Simulation summary

cadmium telluride, point defect Ge_Cd, charge +2, atom: Te with 1 Ge at 2.66 Å and 3 Cd at 2.98 Å, 2.7 Å from the defect by PBEsol ΔSCF on r²SCAN geometries (remark: such values missed their lab check, which had only other elements; less sure, as charge may have moved towards the hole) -> change in tellurium 3d binding energy from its perfect-crystal value 0.95 eV
gallium phosphide, Te_P–Va_P pair, charge +2, atom: Te with 4 Ga at 2.63 to 2.82 Å, part of the defect by r²SCAN ΔSCF (remark: such values missed their lab check, which had only other elements; one k-point can split like atoms by about 0.3 eV) -> Te 3d binding energy minus that of tellurium substituting for phosphorus in charge state +1 0.12 eV, initial-state Te 3d binding-energy shift with respect to the Te_P defect with charge +1 0.21 eV, core-hole screening contribution to the Te 3d binding-energy shift with respect to substitutional Te_P with charge +1 -0.09 eV
CuAu-I ordered InGaAs2 (space group P-4m2), C on As's site next to Te on As's site, In and Ga in alternate (001) planes (the real alloy is mostly random), charge 0, atom: Te with 2 Ga at 2.74 to 2.85 Å and 2 In at 2.84 Å, part of the defect by PBEsol ΔSCF on r²SCAN geometries (remark: such values missed their lab check, which had only other elements; one k-point can split like atoms by about 0.3 eV) -> Te 3d binding energy minus that of tellurium substituting for arsenic in charge state +1 -0.31 eV